DFT results

Compound & Case & Method & Isotropic ¹³C hyperfine coupling a [MHz] & Axial ¹³C hyperfine coupling b (A∥ = a + 2b) [MHz] & Net spin on the atom (in its Voronoi cell) [electrons] \\
\hline
4H-silicon carbide & W_Si defect, 4H polytype, charge -1, spin 3/2, on the hexagonal site of Si, about C3v symmetry, nucleus: C with 3 Si at 1.85 to 1.86 Å and 1 W at 2.03 Å, 2.03 Å from the atom with the most spin, mean of 3 alike & DD-PBE0 on HSE06 geometries & -9.70 & 0.64 & 0.075 \\